First-principles data

Task: estimate the PBEsol result for Rh-site Y impurity at the edge dislocation (b = 1/2⟨110⟩) in cubic rhodium metal (No. 225) (Burgers vector b = 1/2⟨110⟩, ξ = ⟨112⟩, glide on (111), linear defect density of 1 per 9.3 Å).
Answer: nearest-neighbor distance of Y in the bulk 2.74 Å and Löwdin charge of Y in the bulk -0.18 e